Simulation summary

formula	symmetry	functional	result
Rb2Na2BaSb2	R-3m, No. 166	r2SCAN+rVV10	rubidium electric field gradient (V_zz) -1.45 ×10²¹ V/m²; asymmetry parameter η of the Rb EFG tensor 0.00; magnitude of C_Q(Rb) 4.67 MHz; frequency of the uppermost Rb NQR line 2.34 MHz; sodium electric field gradient (V_zz) 0.96 ×10²¹ V/m²; asymmetry parameter η of the Na EFG tensor 0.00
ordered ZrTa0.5Nb0.5Ge	Immm, No. 71	r²SCAN	unscreened plasma energy of the conduction electrons 4.34 eV; minimum unscreened plasma energy over polarizations 3.49 eV; position of the lowest plasmon resonance 18.55 eV; solar absorptance at zero transmittance 43 %; visible light transmittance of a 10 nm film 20 %; width of the energy range where the principal components of Re ε differ in sign 0.00 eV
KAuAmSe3	Cmcm, No. 63	r2SCAN+rVV10	volume 26.7 Å³/atom
CsPHSe3	C2/m, No. 12	r2SCAN+rVV10 shifted to the HSE06 gap	calculated blueshift of the absorption onset from the bandgap 0.56 eV; direct absorption onset at α = 10 μm⁻¹ 3.34 eV; direct optical absorption coefficient α at λ = 589 nm 0.00 per μm; limiting efficiency of a 0.5-micrometre-thick solar cell based on the direct absorption spectrum 8.2 %